Compound, Symmetry, Method, Energy of formation [eV/atom]
orthorhombic C₁₀H₄ClNO₂S₂, No. 62, r²SCAN+rVV10, -0.09